reaction Zn(C2H5)(acac)* → Zn(acac)* + C2H5* on Rh(111), acac: acetylacetonate | rev-vdW-DF2 (remark: this method missed its lab check) | forward barrier E<sub>a</sub>,fwd, referenced to the adsorbed reactant: 0.01 eV | transition-state energy relative to the gas-phase reactant: -2.35 eV
the reaction H2O* → OH* + H* on Ru(10-15) | optB88-vdW//rev-vdW-DF2 (remark: the same calculation in rev-vdW-DF2 missed its lab check) | forward barrier E<sub>a</sub>,fwd, referenced to the adsorbed reactant: 0.55 eV | transition-state energy relative to the gas-phase reactant: -0.28 eV
decomposition of adsorbed Al(N(CH<sub>3</sub>)<sub>2</sub>)(acac) to adsorbed Al(acac) and N(CH<sub>3</sub>)<sub>2</sub> fragments on CoAl(110) with Al/Co termination, acac: acetylacetonate | optB88-vdW//rev-vdW-DF2 (remark: the same calculation in rev-vdW-DF2 missed its lab check) | forward barrier E<sub>a</sub>,fwd, referenced to the adsorbed reactant: 0.98 eV
the reaction Ni(cyclo[C(CHCH3)CHCHCHCH])* → Ni* + cyclo[C(CHCH3)CHCHCHCH]* on Si-terminated NiSi2(111) | r2SCAN+rVV10//rev-vdW-DF2 (remark: the same calculation in rev-vdW-DF2 missed its lab check; a bond is so stretched that an adsorbate may be little more than its pieces) | forward barrier E<sub>a</sub>,fwd, referenced to the adsorbed reactant: 0.09 eV
decomposition of surface-bound CH<sub>3</sub>CH(CH)OH to surface-bound CH<sub>3</sub>CH(C)OH and hydrogen adatom on Co(0001) | optB88-vdW//rev-vdW-DF2 (remark: the same calculation in rev-vdW-DF2 missed its lab check) | forward barrier E<sub>a</sub>,fwd, referenced to the adsorbed reactant: 0.26 eV
dissociation of adsorbed N<sub>2</sub>H<sub>4</sub> into 2 adsorbed NH<sub>2</sub> on Mo(110) at a F precoverage of 7.1 nm⁻², simulation cell of 1.12 nm² in the surface plane | r2SCAN+rVV10//rev-vdW-DF2 (remark: the same calculation in rev-vdW-DF2 missed its lab check on clean surfaces' barriers; the layer rearranges into a higher form than its reference, and a lower one may exist) | forward barrier E<sub>a</sub>,fwd, referenced to the adsorbed reactant: 0.59 eV | reverse activation energy relative to the separately adsorbed products: 2.88 eV | ΔΔE_TS (covered − clean, each vs. gas phase): 0.01 eV
the reaction Ru(CH3C(CH2)CH3)Cl3* → RuCl3* + CH3C(CH2)CH3* on Al-terminated RuAl(100) | RPBE//rev-vdW-DF2 (remark: only an estimate, as no saddle converged) | forward barrier E<sub>a</sub>,fwd, referenced to the adsorbed reactant: 0.74 eV
elementary step Al(CH3CH(CH2)CH3)Cl2* → CH3CH(CH2)CH3* + AlCl2* on Al3Ti(110) with Al termination | rev-vdW-DF2 (remark: this method missed its lab check; the saddle has no imaginary mode on a rigid slab) | forward barrier E<sub>a</sub>,fwd, referenced to the adsorbed reactant: 0.45 eV | transition-state energy relative to the gas-phase reactant: -1.46 eV
decomposition of surface-bound CCHCHCHC(C)O to surface-bound CCHCHCC(C)O and hydrogen adatom on Ir(211) | r2SCAN+rVV10//rev-vdW-DF2 (remark: the same calculation in rev-vdW-DF2 missed its lab check) | forward barrier E<sub>a</sub>,fwd, referenced to the adsorbed reactant: 0.78 eV
NH<sub>2</sub>N* → NHN* + H* on N/Ti-terminated TiN(100) | r2SCAN+rVV10//rev-vdW-DF2 (remark: the same calculation in rev-vdW-DF2 missed its lab check) | forward barrier E<sub>a</sub>,fwd, referenced to the adsorbed reactant: 1.05 eV
decomposition AlF<sub>3</sub>* → AlF<sub>2</sub>* + F* over Al-terminated γ-TiAl(110) | r2SCAN+rVV10//rev-vdW-DF2 (remark: the same calculation in rev-vdW-DF2 missed its lab check; the slab's lower magnetic state isn't used) | forward barrier E<sub>a</sub>,fwd, referenced to the adsorbed reactant: 0.84 eV | transition-state energy relative to the gas-phase reactant: -1.64 eV
decomposition of surface-bound CH<sub>3</sub>C(N)NCHO to surface-bound CH<sub>3</sub>C(N)NCO and hydrogen adatom on Cu(111) | optB88-vdW//rev-vdW-DF2 (remark: the same calculation in rev-vdW-DF2 missed its lab check) | forward barrier E<sub>a</sub>,fwd, referenced to the adsorbed reactant: 1.14 eV
Al(C<sub>2</sub>H<sub>5</sub>)Cl<sub>2</sub>(ads) → Al(C<sub>2</sub>H<sub>5</sub>)Cl(ads) + Cl(ads) on Al-terminated Al<sub>3</sub>Ta(110) | optB88-vdW//rev-vdW-DF2 (remark: the same calculation in rev-vdW-DF2 missed its lab check) | forward barrier E<sub>a</sub>,fwd, referenced to the adsorbed reactant: 0.49 eV | transition-state energy relative to the gas-phase reactant: -1.58 eV
reaction Me-amd* → CH3NC(CH3)NCH2* + H* on Al/Ni-terminated NiAl(110), Me-amd: N,N'-dimethylacetamidinate | rev-vdW-DF2 (remark: this method missed its lab check) | forward barrier E<sub>a</sub>,fwd, referenced to the adsorbed reactant: 1.07 eV
the reaction CHOH* → COH* + H* on Ni(111) | r2SCAN+rVV10//rev-vdW-DF2 (remark: the same calculation in rev-vdW-DF2 missed its lab check) | forward barrier E<sub>a</sub>,fwd, referenced to the adsorbed reactant: 0.12 eV
reaction Co(Cp)* → Co(cyclo[CCHCHCHCH])* + H* on Si-terminated CoSi2(111) precovered with 2.0 Co(Cp) per nm², simulation cell of 1.49 nm² in the surface plane | optB88-vdW//rev-vdW-DF2 (remark: the same calculation in rev-vdW-DF2 missed its lab check on clean surfaces' barriers; only an estimate, as no saddle converged) | forward barrier E<sub>a</sub>,fwd, referenced to the adsorbed reactant: 1.86 eV | reverse activation energy relative to the separately adsorbed products: 1.40 eV
SiBr<sub>3</sub>(ads) → SiBr<sub>2</sub>(ads) + Br(ads) on Si-terminated TaSi<sub>2</sub>(10-12) | RPBE//rev-vdW-DF2 | forward barrier E<sub>a</sub>,fwd, referenced to the adsorbed reactant: 0.17 eV